compound  case  method  remark  free-surface minus interface segregation energy per solute atom (Rice-Wang, negative = embrittling), with the most stable site on either fracture surface [eV]
S at the Σ19 (331)[1-10] symmetric tilt grain boundary in fcc Cu  one solute atom per 1.11 nm²  DFT (PBEsol)  only its sign in r2SCAN was checked against measurements  -1.69